Computed values

Compound & Symmetry & Case & Theory & Remark & Result \\
\hline
TiNbMo2 & Imm2 & -0.75% biaxial strain in the (001) plane & DFT-PBE & - & density of states within about 0.2 eV of the Fermi level 0.841 states/eV per atom; energy relative to the unstrained cell 1.605 meV/atom; mean in-plane stress, positive in tension -2.225 GPa \\
cadmium(II) selenide & #194 & - & DFT-PBEsol & doubtful & density of states within about 0.2 eV of the Fermi level 0.026 states/eV per atom \\
Co$_2$Ni$_2$SiGe$_3$ & #6 & - & DFT (r2SCAN) & - & density of states within about 0.2 eV of the Fermi level 0.315 states/eV per atom \\
MgPbSn & Fmmm & - & r2SCAN+rVV10 & - & density of states within about 0.2 eV of the Fermi level 0.462 states/eV per atom \\
RuPdNiSi6 & P3m1 & - & PW91 & - & density of states within about 0.2 eV of the Fermi level 0.277 states/eV per atom \\
MgPb & #187 & - & PBE+D3(BJ)+SOC & - & density of states within about 0.2 eV of the Fermi level 0.466 states/eV per atom \\
GaBSb$_2$ & #156 & using the InBSb$_2$ cell parameters & DFT-PBEsol & - & density of states within about 0.2 eV of the Fermi level 0.170 states/eV per atom; mean Fermi velocity 4.209 10⁵ m/s \\
PtSi$_4$ & #125 & -4.5% strain along the [100] axis, no transverse cell relaxation & DFT-PBE & doubtful: the k-mesh, or the interpolation on it, may be too coarse & density of states within about 0.2 eV of the Fermi level 0.291 states/eV per atom \\
Mn$_2$CoFe & #123 & - & DFT-PBEsol & - & density of states within about 0.2 eV of the Fermi level 0.949 states/eV per atom; mean Fermi velocity 2.315 10⁵ m/s; spin polarisation near the Fermi level 75.58 %; largest spin moment on one atom 2.307 μB \\
CsCl-type LaZn & #221 & -1% biaxial strain parallel to (111) & DFT (LDA) & - & density of states within about 0.2 eV of the Fermi level 0.938 states/eV per atom; mean Fermi velocity 4.784 10⁵ m/s; energy relative to the unstrained cell 1.772 meV/atom; mean in-plane stress, positive in tension -1.220 GPa \\
ZrGeN$_2$ & #123 & - & DFT (r2SCAN) & - & density of states within about 0.2 eV of the Fermi level 0.367 states/eV per atom; mean Fermi velocity 7.009 10⁵ m/s \\
CoNiGeSi & #6 & - & DFT-PBEsol & - & density of states within about 0.2 eV of the Fermi level 0.357 states/eV per atom \\